DFT results

Q: What does DFT (r2SCAN) give for Cl2 H1 Na3 in No. 164?
A: The lowest optical phonon at the zone centre (negative if imaginary) is 85.09 cm⁻¹, the mean electronic relative permittivity is 2.547, the long-wavelength refractive index (mean over directions) is 1.596 and the birefringence (extraordinary less ordinary index) is -0.018.

Q: What does WC give for S1 Sc1 Zr1 in No. 129 (remark: doubtful: it includes the strain energy of another functional's geometry)?
A: The formation energy is -1.3 eV per atom.

Q: What does DFT (r2SCAN) give for half-Heusler NaZnSb?
A: The formation energy is -0.4 eV per atom.

Task: estimate the DFT (PBEsol) result for In1 Pt2 Zn1 in No. 25.
Answer: lowest optical phonon at the zone centre (negative if imaginary) 47.34 cm⁻¹

Q: What does DFT (PBEsol) give for Mg1 O6 Si1 Y2 in No. 87?
A: The volume is 10 Å³ per atom.

Q: What does PET-MAD-S 1.6 (machine-learned potential) give for Al2 As1 Bi3 Ga1 In1 in No. 6?
A: The lowest optical phonon at the zone centre (negative if imaginary) is 27.84 cm⁻¹.

Task: estimate the DFT (r2SCAN) result for As3 Ga1 P2 Sb4 in No. 44.
Answer: volume 28 Å³ per atom

Task: estimate the SevenNet-0 (machine-learned potential) result for Al4 Rh1 Zn1 in No. 141 (remark: without LO-TO splitting).
Answer: highest zone-center phonon frequency 347 cm⁻¹

Q: What does DD-RSH-CAM+SOC give for O6 Pb1 Sn1 Ti2 in No. 99?
A: The calculated band gap is 2.9 eV.

Task: estimate the DFT (r2SCAN) result for In3GaAlP5 in Imm2.
Answer: mean electron effective mass 0.14 electron masses

Task: estimate the B3LYP result for GaAlPBi in Pmm2.
Answer: calculated smallest direct gap 0.315 eV

Task: estimate the r2SCAN+SOC result for La2YSc in Pmmm.
Answer: formation energy 0.0 eV per atom